{"compound": "InSbTe3", "system": "sheet", "method": "GGA-PBE", "E_f [eV per atom]": -0.18}